diamond-cubic Ge [Fd-3m], S on Ge's site, neutral / PBEsol (remark: rough, as its electronic state depends on the k-points; the host's gap nearly or wholly closes in this functional; the force constants are rough) / on-site force constant of S along the softest direction: 3.8 eV/Å² / intermediate principal on-site spring constant k_mid of sulfur: 3.8 eV/Å² / S self-force constant along the stiffest principal axis: 5.7 eV/Å²
cubic boron arsenide, S_As, net charge +1 e / r²SCAN / S self-force constant (same in all directions): 14.8 eV/Å²